Computed values

An N atom (bonded to N, and to N and Si of the surface) of intact adsorbed N2O on bare β-Si3N4 (0001) surface (coverage 0.67 per nm²) was studied in HSE06 ΔSCF on r²SCAN+rVV10 geometries (remark: its lab check passed, but had no case like this; the surface is metastable, as it has a lower form; less sure, as electrons probably drifted into a level that the hole pulls down), where its binding energy Eb of the nitrogen 1s level with respect to the vacuum level of the surface without adsorbates (calibrated to one measured line) equals 407.60 eV and its ΔBE(N 1s) vs. the substrate peak equals 4.95 eV. An N atom (bonded to 2 C and Zr, and to Cu of the surface; one of 2 alike) of intact adsorbed Zr(NEtMe)4 on clean Cu(111) surface (coverage 0.67 per nm²) was studied in r²SCAN ΔSCF on r²SCAN+rVV10 geometries (remark: its lab check passed, but had no case like this), where its N 1s binding energy (referenced to the Fermi level, calibrated to one measured line) equals 398.05 eV. Within PBEsol ΔSCF on r²SCAN+rVV10 geometries, an N atom (in a molecule with no bond to the surface; bonded to 2 H and N; accepting an H bond from O) of intact adsorbed MeNHNH2 on α-cristobalite SiO2(101) with 4.9 single silanols per nm² (coverage 0.61 per nm²) (remark: its lab check passed, but had no case like this) is found to have a binding energy Eb of the nitrogen 1s level with respect to the vacuum level of the surface without adsorbates (calibrated to one measured line) of 406.46 eV. Within r²SCAN ΔSCF on r²SCAN+rVV10 geometries, an N atom (bonded to 2 C and Si, and to Al of the surface) of intact adsorbed SiH3(NMe2) on clean Al(111) surface (coverage 0.91 per nm²) (remark: its lab check passed, but had no case like this) is found to have a N 1s binding energy (referenced to the Fermi level, calibrated to one measured line) of 400.24 eV. An N atom (bonded to 2 C and Sn; one of 2 alike) of intact adsorbed Sn(NMe2)4 on clean W(110) surface (coverage 0.88 per nm²) was studied in PBEsol ΔSCF on r²SCAN+rVV10 geometries (remark: its lab check passed, but had no case like this; at best metastable, as a reacted form is lower), where its N 1s binding energy (referenced to the Fermi level, calibrated to one measured line) equals 397.73 eV. Within PBEsol ΔSCF on r²SCAN+rVV10 geometries, an N atom (bonded to 2 C and Hf, and to Zr of the surface; one of 2 alike) of intact adsorbed Hf(NEtMe)4 on surface-hydroxylated m-ZrO2(-111) (4.5 OH_br/nm²) (coverage 0.75 per nm²) (remark: its lab check passed, but had no case like this; at best metastable, as a reacted form is lower; a bond of the surface opens) is found to have a binding energy Eb of the nitrogen 1s level with respect to the vacuum level of the surface without adsorbates (calibrated to one measured line) of 402.34 eV. An N atom (bonded to 3 Si at 1.73 to 1.75 Å; 2.7 Å from the defect's centre; 0.3 Å into the amorphous SiO2 from the interface) at a regular Si-Si bond with added O (charge 0; 1.1 Å into the Si from the interface) in a stack of nitrided SiO2 film on the Si(001) substrate was studied in PBEsol ΔSCF on HSE06 geometries (remark: atoms' shifts narrowly missed their lab check; one small model of the interface), where its Si-VBM-referenced N 1s binding energy Eb with single-line calibration to experiment equals 397.61 eV. A surface N atom (bonded to 2 H and 2 Si; donating an H bond to Br, donating an H bond to N; 2.1 Å below the adsorbate-free surface's top heavy atom) beside reacted HBr (split into Br (with no bond to the surface) and H (on N)) on amorphous Si2N2O surface with NH2, OH and NH densities of 1.7, 3.4 and 3.4 nm⁻², respectively (coverage 0.85 per nm²) was studied in HSE06 ΔSCF on r²SCAN+rVV10 geometries (remark: its lab check passed, but had no case like this; one small patch, and a learned potential made the glass; the surface is metastable, as it has a lower form; other products may be lower), where its binding energy Eb of the nitrogen 1s level with respect to the vacuum level of the surface without adsorbates (calibrated to one measured line) equals 404.29 eV and its ΔBE(N 1s) vs. the substrate peak equals 2.02 eV. Within r²SCAN ΔSCF on r²SCAN+rVV10 geometries, an N atom (in C11H25HfN3; bonded to H, 2 C and Hf) of reacted HfCp(NMe2)3 (turned into C11H25HfN3 (with H2 from the slab, on O)) on OH-terminated β-Ga2O3(010) with 5.8 terminal and 5.8 bridging hydroxyls per nm² (coverage 0.73 per nm²) (remark: its lab check passed, but had no case like this; other products may be lower) is found to have a binding energy Eb of the nitrogen 1s level with respect to the vacuum level of the surface without adsorbates (calibrated to one measured line) of 405.64 eV. Within PBEsol ΔSCF on r²SCAN+rVV10 geometries, an N atom (bonded to 3 C, and to Co of the surface) of intact adsorbed NMe3 on bare Co(0001) (coverage 1.19 per nm²) (remark: its lab check passed, but had no case like this) is found to have a N 1s binding energy (referenced to the Fermi level, calibrated to one measured line) of 400.06 eV. Within HSE06 ΔSCF, an added N atom (bonded to 2 In at 2.05 to 2.08 Å and 2 Hf at 2.08 to 2.16 Å; 0.2 Å into the amorphous In2O3 from the interface) at an O vacancy with 2 N in place of 2 O beside it (charge +5; spin moment 1 μB; 0.7 Å into the amorphous In2O3 from the interface) in a stack of amorphous HfO2 film on amorphous In2O3 (remark: atoms' shifts narrowly missed their lab check; one small model of the interface; the mean of any spin-split line; includes a wider rearrangement of the stack; an unsure alignment; atoms move off their sites; the defect has rebonded away from its first site) is found to have a N 1s photoelectron binding energy Eb (from the a-In2O3 valence-band top, scale anchored to one experimental line) of 393.60 eV. Within r²SCAN ΔSCF on r²SCAN+rVV10 geometries, an N atom (bonded to 2 C and Zr, and to Si of the surface; one of 2 alike) of intact adsorbed ZrCp(NMe2)3 on bare (010) surface of NiSi (space group Pnma, b < a and b < c) (coverage 0.44 per nm²) (remark: its lab check passed, but had no case like this; the thin slab distorts; the surface is metastable, as it has a lower form; partly dissociated, with a bond stretched by over 18%) is found to have a N 1s binding energy (referenced to the Fermi level, calibrated to one measured line) of 398.94 eV. Within PBEsol ΔSCF on r²SCAN geometries, an N atom (bonded to 6 Ti at 2.07 to 2.15 Å; 3.0 Å from the defect's centre; 2.2 Å into the electrode from the electrode's other outer plane) at O on N's site (4.3 Å into the electrode from the electrode's outer plane) in a stack of TiN(001)/a-ZrO2/TiN(001) MIM structure with 5.2 added oxygen atoms per nm² (remark: atoms' shifts narrowly missed their lab check; one small model of the interface) is found to have a N 1s BE (vs. EF, calibrated to one measured line) of 397.43 eV, a N 1s core-level shift relative to the mean binding energy inside the defect-free electrode of -0.06 eV, an initial-state component of the N 1s binding-energy shift, referenced to the average peak position inside the electrode in the defect-free structure of -0.09 eV and a core-hole relaxation part of the N 1s chemical shift with respect to the average line inside the electrode in the pristine structure of 0.03 eV. An added N atom (bonded to 3 Si at 1.77 to 2.02 Å; 0.3 Å into the amorphous SiO2 from the interface at the Si face (0001) of 4H-SiC) at a C dangling bond (backed by three Si, a C adatom over a second-layer C) with N in place of the C (charge 0; 0.3 Å into the amorphous SiO2 from the interface at the Si face (0001) of 4H-SiC) in a stack of SiO2 on polar 4H-SiC surfaces was studied in r²SCAN ΔSCF on HSE06 geometries (remark: atoms' shifts narrowly missed their lab check; one small model of the interface; atoms move off their sites), where its N 1s XPS peak position in binding energy (4H-SiC VBM at zero, calibrated to one measured peak) equals 394.70 eV. A surface N atom (bonded to 3 Ga, and to Al of the adsorbate; 0.1 Å above the adsorbate-free surface's top heavy atom) beside reacted AlMe2(OiPr) (split into C4H10AlO (on Ga and N) and CH3 (on Ga)) on pristine GaN(10-10) (coverage 1.01 per nm²) was studied in r²SCAN ΔSCF on r²SCAN+rVV10 geometries (remark: its lab check passed, but had no case like this; other products may be lower), where its binding energy Eb of the nitrogen 1s level with respect to the vacuum level of the surface without adsorbates (calibrated to one measured line) equals 401.97 eV, its ΔBE(N 1s) vs. the substrate peak equals 0.18 eV, its N 1s BE shift from the substrate line (initial-state part only) equals 0.21 eV and its N 1s final-state shift vs. the substrate line equals -0.03 eV. An N atom (in C5H15N2Sn; bonded to 2 C and Sn) of the adsorbed product of the step O-H* + SnMe(NMe2)3 → O-SnMe(NMe2)2* + HNMe2 on (0001)-oriented wurtzite-phase ZnO, surface-hydroxylated to 5.6 bridging OH groups/nm² (coverage 0.92 per nm²) was studied in r²SCAN ΔSCF on r²SCAN+rVV10 geometries (remark: its lab check passed, but had no case like this; the slab has an unscreened polarization field; the slab's own field lowers the top's lines by roughly 0.2 eV against the substrate's; the product may have lower forms), where its binding energy Eb of the nitrogen 1s level with respect to the vacuum level of the surface without adsorbates (calibrated to one measured line) equals 400.90 eV.